Simulation summary

Compound & Space group & Functional & Shear modulus [GPa] & Young's modulus (Y) [GPa] \\
\hline
MgAl$_2$SiP$_4$ & No. 26 & DFT (r2SCAN) & 44 & 113 \\